Simulation summary

When a (110) slab of Fe5PtNi4 (space group Pmmm) (6.3 Å film) is calculated with r2SCAN, the near-Fermi-level density of states (DOS, window half-width ≈ 0.2 eV) is 0.809 states/eV per atom, the spin polarisation near the Fermi level is -53.92 % and the largest single-site spin moment (m_max) is 3.218 μB. When a (100) slab of ε-Ag3Sn (4.9 Å film) is calculated with RPBE, the near-Fermi-level density of states (DOS, window half-width ≈ 0.2 eV) is 0.537 states/eV per atom.